First-principles data

According to HISS, the (001) facet of KTcO$_{3}$ (space group #11) (t$_{film}$ = 6.5 Å) has an IP of 5.52 eV.

At the DFT-LDA level, the (001) facet of CaTiF$_{6}$ (space group #225) (t$_{film}$ = 12.3 Å) shows an IP of 9.50 eV.

According to r2SCAN+D4, the S$_\text{Se}$ defect (3-fold site) in a sheet of Bi$_{2}$Se$_{2}$Te (25% S substitution) (remark: doubtful) has an IP of 5.64 eV.

At the DFT-LDA level, the Br$_\text{Y}^{0}$ defect in a sheet of YBr$_{3}$ (supercell size: 32 atoms) shows an IP of 6.61 eV.

According to DFT-LDA, a (100) slab of InSeO3F (space group P21/m, monoclinic) (thickness t = 8.4 Å) has an IP of 7.96 eV.

At the HSE06 hybrid DFT level, a (100) surface slab of YInGaN$_{3}$ (≈11-Å-thick layer with the outermost N substituted by Sb, indices in the ordered crystal's lattice basis) shows an IP of 4.47 eV.

According to DFT (PBEsol), the (001) facet of CsTl$_{2}$NbTe$_{4}$ (space group #121) (t$_{film}$ = 9.0 Å) has an IP of 5.20 eV.

At the r2SCAN+D3(BJ) level, a 2D sheet of AsP (space group #156) (number of layers: 4) (remark: doubtful: the smearing may have much effect on the result) shows an IP of 5.58 eV.

According to DFT-LDA, a sheet of Bi2Sb2Se3Te3 has an IP of 5.58 eV.

At the DFT-LDA level, the (010) facet of Ga$_{6}$P$_{2}$As$_{3}$Sb (space group #8) (t$_{film}$ = 6.0 Å) shows an IP of 5.34 eV.

At the DFT (PBEsol) level, the V$_\text{Cl}^{0}$ defect in a sheet of CdCl$_{2}$ (supercell size: 36 atoms) (remark: doubtful) shows an IP of 5.29 eV.

According to HSE06 hybrid DFT, the (110) facet of Ba$_{2}$CdAsBi (space group #36) (t$_{film}$ = 13.7 Å) has an IP of 2.81 eV.